Simulation summary

HSE06 gives TlPrP₂S₇ in No. 14 (remark: 4f levels left out) a calculated smallest direct gap of 3.38 eV, a calculated band gap with SOC of 3.34 eV and a calculated smallest direct gap including spin–orbit coupling (SOC) of 3.35 eV.
r2SCAN predicts that the Ta-V-W-Mo compound TaV₂WMo₅ in No. 36 has a plasma frequency ω_p of 6.06 eV, an RMS Fermi velocity of 6.72 ×10⁵ m/s, a product of resistivity and mean free path of 9.70 ×10⁻¹⁶ Ω m², a min. plasma freq. of 5.73 eV, a Drude plasma energy (maximum over directions) of 6.61 eV and a ρλ along the most favorable axis of 8.26 ×10⁻¹⁶ Ω m².
r²SCAN+rVV10 gives Fr2ZnSe2 in Ibam an average Fr Bader charge of 0.77 e, an average Zn Bader charge of 0.75 e and an average Se Bader charge of -1.15 e.
r²SCAN+rVV10 predicts that Cs₃K₂InCl₆ (cesium potassium indium chloride) in No. 12 has a ΔE_hull of 64 meV atom⁻¹, a cohesive energy of 3.28 eV atom⁻¹ and a crystal density of 3.12 g/cm3.